Simulation summary

Neutral v(Li) in rock-salt lithium chloride (32-atom supercell, Li-rich conditions) was studied in SevenNet-0 (machine-learned potential), where its formation enthalpy equals 3.7 eV.

Within SevenNet-l3i5+D3(BJ) (machine-learned potential), neutral Nb(Ta) (site 1 of 2) in ordered Ta0.75Nb0.25N [Cmm2, orthorhombic] (32-atom cell, μi = μi(pure element)) is found to have a formation enthalpy of 0.1 eV.

A neutral F interstitial in HfTiO4 [P-421m] (24-atom cell, from the pure elements) was studied in PBE, where its formation enthalpy equals 0.0 eV.

Neutral v(Se) (site 2 of 4) in a sheet of GeSb2Se4 (28-atom cell, μi = μi(pure element)) was studied in rev-vdW-DF2, where its formation enthalpy equals 1.6 eV.

Neutral v(Sn) in rutile tin(IV) oxide [P4_2/mnm, tetragonal] (24-atom supercell, O-rich conditions) was studied in PBEsol, where its formation enthalpy equals 7.1 eV.

Neutral v(Sc) (site 1 of 2) in ordered Sc0.75Al0.25N [R-3m, rhombohedral] (32-atom cell, μi = μi(pure element)) was studied in MACE-MPA-0 (machine-learned potential), where its formation enthalpy equals 8.1 eV.

A neutral Ge vacancy in Si2GeSn [Pmm2] (32-atom cell, from the pure elements) was studied in PBEsol, where its formation enthalpy equals 2.1 eV.

A neutral O vacancy (next to 2 Ge and 2 Mg) in MgGeO3 [R32] (40-atom cell, from the pure elements) was studied in PBE (remark: doubtful: it includes the strain energy of another functional's geometry), where its formation enthalpy equals 4.9 eV.

Within r2SCAN, neutral v(Te) in wurtzite cadmium(II) telluride (36-atom supercell, Cd-rich conditions) is found to have a formation enthalpy of 2.0 eV.

Within SevenNet-0 (machine-learned potential), a neutral Hg-on-Cd antisite (next to 1 S and 3 Se) in Cd2HgS2Se [P3m1] (24-atom cell, from the pure elements) is found to have a formation enthalpy of 0.9 eV.

Neutral Te(W) (next to 6 Se) in Ta2W2Se5Te3 [P3m1, trigonal] (36-atom cell, μi = μi(pure element)) was studied in PBE+D3(BJ), where its formation enthalpy equals 3.4 eV.

Neutral v(P) in zinc-blende aluminum monophosphide (54-atom supercell, P-rich conditions) was studied in PBE, where its formation enthalpy equals 4.1 eV.

Neutral v(Te) in trigonal tellurium (27-atom cell, μi = μi(pure element)) was studied in PET-OMat-S+D3(BJ) (machine-learned potential), where its formation enthalpy equals 0.8 eV. Experimentally, Te (P3121) has a vacancy formation energy of 0.8 eV (single crystal, approximate, from quenched-in acceptor concentration attributed to vacancies, quenching).

A neutral C-on-N antisite (site 2 of 2) in Hf4CN3 [Cmmm] (32-atom cell, from the pure elements) was studied in r2SCAN (remark: doubtful: it includes the strain energy of another functional's geometry), where its formation enthalpy equals 1.2 eV.

Within MACE-MPA-0 (machine-learned potential), neutral v(Ge) (5-fold site) in CaBe2Ge2 [P4/nmm, tetragonal] (30-atom cell, μi = μi(pure element)) is found to have a formation enthalpy of 2.5 eV.

Within PBE, neutral v(Sc) (site 1 of 2) in Sc2Y2AlN5 [R3m, rhombohedral] (30-atom cell, μi = μi(pure element)) (remark: doubtful: it includes the strain energy of another functional's geometry) is found to have a formation enthalpy of 9.6 eV.

Within SevenNet-l3i5+D3(BJ) (machine-learned potential), neutral F(i) in ordered In0.5Ga0.5Se [P-6m2, hexagonal] (32-atom cell, μi = μi(pure element)) is found to have a formation enthalpy of -2.7 eV.

Neutral v(Pd) in L10 PdPt [P4/mmm, tetragonal] (32-atom supercell, Pt-rich conditions) was studied in PBEsol, where its formation enthalpy equals 1.1 eV.

Within PBE, a neutral Ti interstitial in Ba2TiTaO6 [P4/mmm] (30-atom cell, from the pure elements) (remark: doubtful) is found to have a formation enthalpy of 5.3 eV.

Within Tersoff (force field), neutral Ge(i) in hexagonal-diamond germanium [P6_3/mmc, hexagonal] (48-atom cell, μi = μi(pure element)) is found to have a formation enthalpy of 3.9 eV.

Neutral S(W) in NbWS4 [R3m, rhombohedral] (24-atom cell, μi = μi(pure element)) was studied in vdW-DF (remark: doubtful: it includes the strain energy of another functional's geometry), where its formation enthalpy equals 6.2 eV.

A neutral Ta vacancy (site 2 of 2) in Hf2Ta3C5 [C2/m] (30-atom cell, from the pure elements) was studied in PET-OMat-S (machine-learned potential), where its formation enthalpy equals 5.0 eV.

Neutral v(Se) in ordered PbSe0.5Te0.5 [R-3m, rhombohedral] (28-atom cell, μi = μi(pure element)) was studied in r2SCAN (remark: doubtful: it includes the strain energy of another functional's geometry), where its formation enthalpy equals 2.4 eV.

Neutral v(Sc) in BaSc4Si3 [P4/mmm, tetragonal] (32-atom cell, μi = μi(pure element)) was studied in PBE, where its formation enthalpy equals 1.9 eV.